Q: What does r2SCAN meta-GGA give for La2CuP2O (space group C2/m, no. 12)?
A: The incompressibility is 92 GPa.

Q: What does r2SCAN meta-GGA give for Pr3Co3Ga (space group Cmcm, no. 63)?
A: The incompressibility is 67 GPa.

Task: estimate the r2SCAN meta-GGA result for BiCoS (space group P213).
Answer: incompressibility 109 GPa

Q: What does r2SCAN meta-GGA give for CrMnRhZn (space group F-43m, no. 216)?
A: The incompressibility is 139 GPa.

Task: estimate the r2SCAN meta-GGA result for monoclinic PrSc3(BO3)4.
Answer: incompressibility 158 GPa

Q: What does r2SCAN meta-GGA give for HfFeAl (space group Imma, no. 74)?
A: The incompressibility is 135 GPa.

Task: estimate the r2SCAN+U result for GdCrO4 (space group I4_122, no. 98).
Answer: incompressibility 133 GPa

Q: What does r2SCAN+U give for Ca2VO4 (space group P21/c)?
A: The incompressibility is 97 GPa.